Simulation summary

crystal	symmetry	functional	remark	result
Ba4ZrTi3O12	R-3m, #166	r²SCAN	-	elastic stiffness C11 237 GPa; elastic stiffness C12 82.2 GPa; elastic stiffness C13 79.8 GPa; elastic stiffness C33 287 GPa; elastic stiffness C44 37.9 GPa; elastic stiffness C14 -1.6 GPa
YAuSe2	Ima2	r²SCAN	-	elastic stiffness C11 128 GPa; elastic stiffness C12 45.6 GPa; elastic stiffness C13 24.1 GPa; elastic stiffness C22 116 GPa; elastic stiffness C23 26.5 GPa; elastic stiffness C33 62.5 GPa
FeRh5Ga2	I4/mmm, #139	r²SCAN	-	elastic stiffness C11 328 GPa; elastic stiffness C12 148 GPa; elastic stiffness C13 196 GPa; elastic stiffness C33 292 GPa; elastic stiffness C44 137 GPa; elastic stiffness C66 115 GPa
Hf3Zr2Fe2	C2/m, #12	r²SCAN	-	elastic stiffness C11 177 GPa; elastic stiffness C12 71.4 GPa; elastic stiffness C13 86.8 GPa; elastic stiffness C22 178 GPa; elastic stiffness C23 70.0 GPa; elastic stiffness C33 188 GPa
Sr8Rh2Pd	P-1, #2	r²SCAN	-	elastic stiffness C11 24.0 GPa; elastic stiffness C12 13.7 GPa; elastic stiffness C13 10.9 GPa; elastic stiffness C22 38.1 GPa; elastic stiffness C23 12.9 GPa; elastic stiffness C33 36.6 GPa
TiAl	Pnma	r²SCAN	-	elastic stiffness C11 217 GPa; elastic stiffness C12 94.1 GPa; elastic stiffness C13 18.6 GPa; elastic stiffness C22 219 GPa; elastic stiffness C23 39.4 GPa; elastic stiffness C33 299 GPa
TaCo4Cu	F-43m, #216	r²SCAN	-	elastic stiffness C11 262 GPa; elastic stiffness C12 172 GPa; elastic stiffness C44 76.2 GPa
V3C2	Cmcm, #63	r²SCAN	-	elastic stiffness C44 157 GPa; elastic stiffness C55 177 GPa; elastic stiffness C66 187 GPa
ScMgCuAu	F-43m	r²SCAN	-	elastic stiffness C11 129 GPa; elastic stiffness C12 82.4 GPa; elastic stiffness C44 57.9 GPa
V4Ni2P3	Amm2, #38	r²SCAN	-	elastic stiffness C44 123 GPa; elastic stiffness C55 132 GPa; elastic stiffness C66 123 GPa
ZrSnSeS3	Pmn2_1, #31	r2SCAN+rVV10	-	elastic stiffness C11 136 GPa; elastic stiffness C12 29.1 GPa; elastic stiffness C13 10.3 GPa; elastic stiffness C22 103 GPa; elastic stiffness C23 11.8 GPa; elastic stiffness C33 30.6 GPa
BaTaV2O8	P1, #1	r2SCAN+U	-	elastic stiffness C44 33.6 GPa; elastic stiffness C55 17.9 GPa; elastic stiffness C66 16.6 GPa; elastic stiffness C14 -8.2 GPa; elastic stiffness C15 -4.1 GPa; elastic stiffness C16 5.2 GPa
SrVF4	C2/c, #15	r2SCAN+U	-	elastic stiffness C11 120 GPa; elastic stiffness C12 40.0 GPa; elastic stiffness C13 53.6 GPa; elastic stiffness C22 90.7 GPa; elastic stiffness C23 57.0 GPa; elastic stiffness C33 135 GPa
Mg2CuIn2	Ibam, #72	r²SCAN	elastically unstable	elastic stiffness C44 -12.7 GPa; elastic stiffness C55 3.2 GPa; elastic stiffness C66 -6.4 GPa
SrMgSn2Se4	P2/m	r2SCAN+rVV10	-	elastic stiffness C11 92.3 GPa; elastic stiffness C12 31.1 GPa; elastic stiffness C13 41.5 GPa; elastic stiffness C22 89.0 GPa; elastic stiffness C23 41.0 GPa; elastic stiffness C33 82.8 GPa
La2TiVN5	Cmc2_1, #36	r²SCAN	-	elastic stiffness C11 299 GPa; elastic stiffness C12 105 GPa; elastic stiffness C13 72.7 GPa; elastic stiffness C22 209 GPa; elastic stiffness C23 126 GPa; elastic stiffness C33 180 GPa